{"formula": "Fe2S3O12", "sg": "R-3", "case": "-1% biaxial strain parallel to (0001)", "xc": "GGA-PBEsol", "lattice strain perpendicular to the (0001) planes [%]": 0.856}
{"formula": "NbWSe2Te2", "sg": "P3m1", "case": "+1.5% biaxial strain parallel to (0001)", "xc": "rev-vdW-DF2", "lattice strain perpendicular to the (0001) planes [%]": -0.772}
{"formula": "Al2O3", "sg": "R-3", "case": "-3% biaxial strain parallel to (0001)", "xc": "GGA-PBE", "lattice strain perpendicular to the (0001) planes [%]": 1.292}
{"formula": "Ga3B2As4Sb", "sg": "R3m", "case": "+2% biaxial strain parallel to (0001)", "xc": "GGA-PBE", "lattice strain perpendicular to the (0001) planes [%]": -0.716}
{"formula": "SnGe2N4", "sg": "R3m", "case": "+0.8% biaxial strain parallel to (0001)", "xc": "GGA-PBE", "lattice strain perpendicular to the (0001) planes [%]": -0.312}
{"formula": "Lu2Zn17", "sg": "R-3m", "case": "+1.6% biaxial strain parallel to (0001)", "xc": "GGA-PBEsol", "lattice strain perpendicular to the (0001) planes [%]": -0.834}
{"formula": "Zr2CN", "sg": "R-3m", "case": "+1.5% biaxial strain parallel to (0001)", "xc": "GGA-PBE", "lattice strain perpendicular to the (0001) planes [%]": -0.884}
{"formula": "Ti2AlGaO6", "sg": "R3", "case": "+3% biaxial strain parallel to (0001)", "xc": "GGA-PBEsol", "lattice strain perpendicular to the (0001) planes [%]": -2.667}
{"formula": "WTi2ReS8", "sg": "P-6m2", "case": "+0.8% biaxial strain parallel to (0001)", "xc": "PBE+D3(BJ)", "lattice strain perpendicular to the (0001) planes [%]": -0.211}
{"formula": "Rb2PdC2", "sg": "P-3m1", "case": "-1.5% biaxial strain parallel to (0001)", "xc": "GGA-PBE", "lattice strain perpendicular to the (0001) planes [%]": 0.141}
{"formula": "ordered Ge1.5Si1.5N4", "sg": "R3", "case": "-2.4% biaxial strain parallel to (0001)", "xc": "GGA-PBEsol", "lattice strain perpendicular to the (0001) planes [%]": 1.307}
{"formula": "Pb3C2Ge", "sg": "P3m1", "case": "+1.5% biaxial strain in the (0001) plane", "xc": "GGA-PBE", "lattice strain perpendicular to the (0001) planes [%]": -0.909}
{"formula": "BiTaSe4", "sg": "P-6m2", "case": "+3% biaxial strain parallel to (0001)", "xc": "PBE+D3(BJ)", "lattice strain perpendicular to the (0001) planes [%]": -2.693}
{"formula": "wurtzite MgTe", "sg": "P63mc", "case": "-4.5% biaxial strain in the (0001) plane", "xc": "GGA-PBEsol", "lattice strain perpendicular to the (0001) planes [%]": 4.063}
{"formula": "TaSnS2Se2", "sg": "P3m1", "case": "-2.4% biaxial strain in the (0001) plane", "xc": "PBE+D3(BJ)", "lattice strain perpendicular to the (0001) planes [%]": 1.334}
{"formula": "ZnHgSSe", "sg": "R3m", "case": "+0.5% biaxial strain parallel to (0001)", "xc": "GGA-PBEsol", "lattice strain perpendicular to the (0001) planes [%]": -0.401}